Simulation summary

formula & method & distance to the nearest Pd atom (at its lowest site) [Å] & height above the clean surface's outermost atom (at its lowest site) [Å] & Bader charge (at its lowest site) [e] & magnitude of its Hirshfeld spin moment (at its lowest site) [μB] \\
\hline
isolated O adatom on Pd(100) & DFT-PBEsol & 2.12 & 0.90 & -0.74 & 0.00 \\